Simulation summary

As on the Ga site near the interface of Al₂O₃ on As-terminated In₀.₅Ga₀.₅As(001), 5.4 Å into the In0.5Ga0.5As from interface 2, the lower As-terminated (001) face of In0.5Ga0.5As against Al2O3, at a site bonded to 4 As | TASK (remark: one site in one model; a metastable level in HSE06; not converged with the cell's size; the same calculation in HSE06 missed its lab check) | transition level above valence band of In0.5Ga0.5As (-1/-2) 0.74 eV
monoclinic hafnium oxide, Y-on-Hf substitution adjacent to a Nb-on-Hf substitution, charge +1, spin 1/2, about C1 symmetry, nucleus: O with 1 Nb at 1.88 Å, 1 Hf at 2.20 Å and 1 Y at 2.23 Å, 2.88 Å from the atom with the most spin | DD-PBE0 on HSE06 geometries | isotropic ¹⁷O hyperfine coupling a -3.59 MHz | axial ¹⁷O hyperfine coupling b (A∥ = a + 2b) -3.45 MHz | quadrupole coupling eQVzz/h of ¹⁷O -0.78 MHz | net spin on the atom (in its Voronoi cell) 0.018 electrons
an extra Au atom in amorphous InGaZnO4, charge +1, Fermi level at mid-gap, mean over cells' lowest sites | r²SCAN+rVV10 on r²SCAN geometries (remark: not checked against measurements; a learned potential made the glass) | solution energy (against bulk Au) 0.23 eV | solution energy (against a free Au atom) -3.59 eV
amorphous Ta₂O₅ surface with an OH density of 4.7 nm⁻², reaction O-AlMe(OiPr)* + H2O → O-Al(OH)(OiPr)* + CH4 (co-reactant's ligand exchange; following O-H* + AlMe2(OiPr) → O-AlMe(OiPr)* + CH4; the grafted Al is bonded to one O and one OH of the surface), 1.27 nm² cell | r²SCAN+rVV10 (remark: not checked against measurements; one patch of a glass that a learned potential made) | adsorption energy before reaction (negative if bound) -0.75 eV | reaction energy (from the separated reactants to the separated products) -1.40 eV | reaction energy (from the separated reactants to the separated products, at the best site found) -1.46 eV | reaction energy (from the separated reactants to the adsorbed products, before desorption) -1.64 eV | desorption energy of the gaseous product 0.24 eV
magnesium fluoride (MgF₂) (space group P4₂/mnm), rutile-type structure, in tension along [001], other stresses relaxed | DFT (r2SCAN) | lowest phonon frequency (over a small supercell's wavevectors without the translations, negative if imaginary, at 15% tensile strain) 2.78 THz | lowest phonon frequency (over a small supercell's wavevectors without the translations, negative if imaginary, at 17.5% tensile strain) 1.99 THz
an O vacancy near the interface of Al2O3/SiO2 on Si(001), 2.2 Å into the amorphous SiO2 from interface 3, the second interface of SiO2 with Al2O3, at a site bonded to 1 Al + 1 Si | TASK (remark: one site in one model; one charge is only metastable; the same calculation in HSE06 missed its lab check) | transition level above valence band of Si (+2/+1) -0.38 eV | transition level above valence band of Si (+2/0) -0.93 eV | transition level above valence band of Si (+1/0) -1.48 eV
α-alumina (space group R3̄c), interstitial H atom adjacent to a Ga-on-Al substitution, net spin 1 μB at charge 0 and 0 μB at charge -1 | DFT (r2SCAN) (remark: one charge is never the lowest (negative U)) | mass-weighted displacement ΔQ between the charge states (0/-1) 2.88 amu^½ Å | largest displacement of an atom between the charge states (0/-1) 0.27 Å
tetragonal (P42/nmc) ZrO2 with Mg on 6.25% of the cation sites and W on 6.25% of the cation sites, stress-free, one quasi-random Zr28Mg2W2O64 cell | hybrid DFT (HSE06) (remark: not checked against measurements; the tetragonal cell is distorted, and is tetragonal only on average) | shortest edge of the pseudocubic cell 5.071 Å | middle edge of the pseudocubic cell 5.073 Å | longest edge of the pseudocubic cell 5.276 Å
HfSiO4 (space group I41/amd), N on O's site next to P on Si's site, charge +1, spin 1/2, about Cs symmetry, nucleus: Hf with 7 O at 2.11 to 2.42 Å and 1 N at 2.32 Å, 2.32 Å from the atom with the most spin | PBEsol on HSE06 geometries (remark: the isotropic part lacks core polarization) | isotropic ¹⁷⁷Hf hyperfine coupling a -12.9 MHz | axial ¹⁷⁷Hf hyperfine coupling b (A∥ = a + 2b) -0.53 MHz
post-reaction complex of the gas-phase protolysis TaH₃I₂ + H₂ → TaH₄I + HI, singlet | PW6B95-D3(BJ)//ωB97X-D3(BJ) (remark: not checked against measurements) | enthalpy at 298 K relative to the separated reactants 134.6 kJ/mol
transition state of the gas-phase protolysis Ru(CH2CHCH2)2(cod) + HCl → Ru(CH2CHCH2)(cod)Cl + CH3CHCH2, singlet path, step 2 of 2; cod: 1,5-cyclooctadiene | ωB97X-D3(BJ) | magnitude of the imaginary frequency 146 cm-1 | total Hirshfeld charge on the first reactant's atoms 0.57 e
Al4Sb3As (space group P-43m), interstitial C, an ordered alloy, with the pure elements as reservoirs | hybrid DFT (HSE06) (remark: a lower state may be missing; not checked against measurements) | formation energy with Fermi level in mid gap 4.16 eV | most stable charge with Fermi level in mid gap 0.00 e | formation energy with Fermi level at valence band top (charge +1) 3.88 eV | formation energy with Fermi level at valence band top (charge 0) 4.16 eV | formation energy with Fermi level at valence band top (charge -1) 5.02 eV | formation energy with Fermi level at valence band top (charge -2) 6.13 eV